Crystal  Space group  System  Functional  Remark  Result
PtSn4  No. 68  +1.5% biaxial strain parallel to (001)  PBEsol  doubtful  density of electronic states g(E) within roughly 0.2 eV on either side of the Fermi level 0.355 states/eV per atom; E_strained − E_unstrained 3.530 meV atom⁻¹
CoNiCu2  No. 25  +1.5% axial strain in the [001] direction  PBEsol  -  density of electronic states g(E) within roughly 0.2 eV on either side of the Fermi level 1.075 states/eV per atom; Fermi velocity averaged over the Fermi surface 2.443 10⁵ m/s; DOS spin polarization near EF -63.22 %; largest local spin magnetic moment μ_spin 1.667 μ_B